Simulation summary

Task: estimate the WC result for CsCl-type nickel monoaluminide.
Answer: calculated band gap 0.0 eV
Experimentally, it has a band gap of 0 eV (CsCl structure, metallic, no gap).

Q: What does HSE06 give for a (1 1 0)-oriented surface of cesium potassium rhodium fluoride Cs₂KRhF₆ in Fm3̄m, No. 225 (12.7 Å film)?
A: The calculated band gap is 4.2 eV.

Task: estimate the PBEsol result for substitutional aluminum on the gallium site in intermetallic Ca₃Ag₃Ga in P1̄, No. 2 (1 in 4).
Answer: lattice constant a 4.375 Å, lattice constant b 5.919 Å, lattice constant c 14.33 Å, mean distance from the doped site to its 4 nearest neighbours 2.621 Å and change in volume per atom 0.267 %

Task: estimate the r2SCAN result for a (112̄0)-oriented surface of tantalum titanium silicide TaTiSi₂ in R3̄m, No. 166 (3.6 Å film).
Answer: mean distance to the nearest neighbour 2.440 Å, distance between the film's outermost nuclei 2.361 Å and shortest distance between two atoms 2.439 Å

Q: What does BEEF-vdW give for intermetallic V₃Ag₂ (1 1 0) in I4/mmm, No. 139 (8.5 Å film)?
A: The density of states within about 0.2 eV of the Fermi level is 0.842 states/eV per atom.

Q: What does BEEF-vdW give for the cesium ruthenium oxide Cs₄RuO₄ in I4/m, No. 87 (remark: not the ground state)?
A: The magnetic moment is 0.2 μB per atom.

Q: What does PBEsol give for intermetallic TiRu₂Pt₂Al₃ (1 1 0) in P4mm, No. 99 (4.4 Å film)?
A: The calculated band gap is 0.0 eV.

Q: What does SevenNet-0 (machine-learned potential) give for intermetallic MgPtNiAl in F4̄3m, No. 216?
A: The bulk modulus is 140 GPa.